DFT results

Calculations on Cr6Ru [Fmmm] with r²SCAN yield a theoretical band gap of 0.00 eV.
With HSE, we obtain for H6B8O15 [Aem2] a theoretical band gap of 9.62 eV.
With r²SCAN, we obtain for GdInO2 [P-1] a theoretical band gap of 0.00 eV.
With r²SCAN, we obtain for Ge1 O2 Sr1 [#85] a theoretical band gap of 1.89 eV.
Calculations on YMn3O5 [P3m1] with HSE yield a theoretical band gap of 1.56 eV.
Calculations on Ba1 Fe2 S4 [#70] with HSE yield a theoretical band gap of 2.37 eV.
With r²SCAN, we obtain for Al4 Cu1 Ni3 [#123] a theoretical band gap of 0.00 eV.
Calculations on BiRuO4 [C2/c] with HSEsol yield a theoretical band gap of 1.09 eV.
Calculations on Sc2SeS2 [Fddd] with HSE yield a theoretical band gap of 1.53 eV.
Calculations on AlB2 [P6/mmm] with r²SCAN yield a theoretical band gap of 0.00 eV.
With HSE, we obtain for Sc2Ir5SnB2 [P4/mbm] a theoretical band gap of 0.00 eV.
Calculations on cementite-type Pd3Si (without spin polarization) with r²SCAN yield a theoretical band gap of 0.00 eV.
Calculations on In1 O4 Os1 [#113] with HSE yield a theoretical band gap of 1.51 eV.
Calculations on SnTeSe [P21/m] with HSE06 with spin-orbit coupling yield a theoretical band gap of 0.00 eV.
When ScSi (Cmcm) is measured, the band gap is 0 eV (metallic, no gap). With r²SCAN, we obtain for ScSi (scandium monosilicide) [#59] a theoretical band gap of 0.00 eV.
Calculations on Bi5 In2 Ni3 [#2] with r2SCAN+rVV10 yield a theoretical band gap of 0.00 eV.
With DD-r2SCANH with spin-orbit coupling, we obtain for B4 Lu2 O9 [#5] a theoretical band gap of 8.62 eV.
With r2SCAN+rVV10, we obtain for ordered Sn0.75Ge0.25Te [#8] a theoretical band gap of 0.00 eV.
With r²SCAN, we obtain for Pb2Ta2O7 [Ima2] a theoretical band gap of 2.96 eV.
Calculations on Al1 Mn1 O5 Zr1 [#2] with r2SCAN+U yield a theoretical band gap of 1.27 eV.
With r²SCAN, we obtain for Cu1 Ni3 O6 [#65] a theoretical band gap of 0.00 eV.
Calculations on Ca2 I6 Mg1 [#162] with HSE yield a theoretical band gap of 3.43 eV.
Calculations on Mg3MnScN4 [P2/c] with r²SCAN yield a theoretical band gap of 0.24 eV.
With HSE, we obtain for B6 Be2 O11 [#2] a theoretical band gap of 9.35 eV.
Calculations on spinel tricobalt tetrasulfide with r²SCAN yield a theoretical band gap of 0.48 eV.
With r2SCAN+rVV10, we obtain for N2 O7 Pt1 [#2] a theoretical band gap of 1.84 eV.
Calculations on Ag1 Cu7 Ir8 Re8 S32 [#121] with HSE yield a theoretical band gap of 0.97 eV.
Calculations on As1 Ca3 N1 [#62] with HSE yield a theoretical band gap of 1.70 eV.
Calculations on Co4 Hf1 Mn3 [#229] with r²SCAN yield a theoretical band gap of 0.00 eV.
With r2SCAN+rVV10, we obtain for Ag2CuVTe4 [P-42m] a theoretical band gap of 0.61 eV.
Calculations on BiFe3O6 [Pna21] with r2SCAN+U+rVV10 yield a theoretical band gap of 2.37 eV.
Calculations on Li7NiPd12B4 [R3] with r²SCAN yield a theoretical band gap of 0.00 eV.